- CdSe (R3m): DFT-HSE06 computed band gap Eg 1.53 eV [measured: CdSe (phase not stated): band gap 1.74 eV (bulk, direct)]
- Mg2PbGeAs4 (I-4): DFT-HSE06 computed band gap Eg 0.93 eV
- Ag2ScInS4 (I-4), +3.6% shear strain between [001] and [100]: DFT-HSE06 computed band gap Eg 2.60 eV
- FeC4O4 (Ibam), in the unit cell of RuC4O4: DFT-HSE06 computed band gap Eg 2.72 eV
- trigonal BaSi2 (P-3m1), +1.5% biaxial strain in the (10-10) plane: DFT-HSE06 computed band gap Eg 0.00 eV [measured: unstrained BaSi2 (phase not stated): band gap 1.3 eV (approximate value)]
- W3Te5S (Cm): DFT-HSE06 computed band gap Eg 1.28 eV
- Rb2H2Se (C2/c): DFT-PBEsol computed band gap Eg 3.06 eV
- Sc2CuAgSe4 (Cm): HISS computed band gap Eg 2.25 eV
- Ga5AlAs6 (P31m): DFT-HSE06 computed band gap Eg 1.46 eV
- Tl2HSeBr (P21/m): GAM computed band gap Eg 1.63 eV
- LiYPtSi (F-43m): r2SCAN50 computed band gap Eg 3.13 eV
- CdTe (P4_2/mnm): r2SCANh computed band gap Eg 1.82 eV [measured: CdTe (zincblende, F-43m): band gap 1.43 eV (298 K)]
- CdTi2Mo (P4/mmm), in the unit cell of MgTi2Mo: WC computed band gap Eg 0.00 eV
- body-centered tetragonal ZnO: DFT-r2SCAN computed band gap Eg 1.20 eV [measured: ZnO (P63mc): band gap 3.2 eV (bulk)]
- AgMnInS3 (P1): DFT-PBEsol computed band gap Eg 0.61 eV
- Pb3S2Cl2 (C2/m): DFT-HSE06 computed band gap Eg 2.13 eV